DFT results

Q: What does HSE06 give for Hf2O7Pb3 (No. 139) (with the lattice vectors of Ba3Hf2O7)?
A: The calculated E_gap is 3.01 eV.

Q: What does AM05 give for BiCuMg (No. 12)?
A: The calculated E_gap is 0.00 eV.

Q: What does HSE06 give for L12 Pt3Ti (No. 221) (+1% [111] uniaxial strain)?
A: The calculated E_gap is 0.00 eV.

Q: What does vdW-DF-cx give for CaINSr (No. 164)?
A: The calculated E_gap is 2.04 eV.

Task: estimate the HSE06 result for GaScSe3TeZn (No. 1) (with the lattice vectors of ZnAlGaSe3Te).
Answer: calculated E_gap 2.23 eV

Task: estimate the HISS+SOC result for Ba2PdRh (No. 160) (+2.25% [1-100] uniaxial strain).
Answer: calculated E_gap 0.00 eV

Task: estimate the r2SCAN result for barium fluorogermanate (No. 166).
Answer: calculated E_gap 6.90 eV

Q: What does HSE03 give for PbSSeSn (No. 166) (remark: doubtful: the gap is so narrow that the bands may be crossed or inverted)?
A: The calculated E_gap is 0.12 eV.